Computed values

- TiN(111), with a full layer of O in the places of the next N, and H on one O in three, reaction O-H* + HfCl4 → O-HfCl3* + HCl (first ligand exchange), 0.93 nm² cell: r2SCAN+rVV10 change in activation energy on including ZPE, with the adsorbed state as the initial state -0.12 eV, zero-point correction to ETS, with the separated reactants as the zero of energy -0.10 eV, zero-point correction to E_ads before reaction 0.02 eV, ZPE correction to the reaction energy, separated reactants → separated products -0.13 eV
- gas-phase ion-pair formation e⁻ + LuMe3 → LuMe2⁺ + CH3⁻ + e⁻: ωB97M-V//ωB97X-D3(BJ) (remark: not checked against measurements) thermochemical threshold Eth(0 K) 8.77 eV
- bare NiAl (110) substrate, C atom (bonded to 3 H and Al; one of 2 alike) of intact adsorbed AlHMe2, coverage 1.08 per nm²: PBEsol ΔSCF on r2SCAN+rVV10 geometries (remark: its lab check passed, but had no case like this; partly dissociated, with a bond stretched by over 18%) C 1s binding energy (referenced to the Fermi level, calibrated to one measured line) 283.06 eV
- the gas-phase dissociative ionization e⁻ + TiHCl3 → TiHCl2⁺ + Cl + 2 e⁻: ωB97M-V//ωB97X-D3(BJ) (remark: not checked against measurements; a ground state's spin is unsure) thermochemical threshold Eth(0 K) 12.82 eV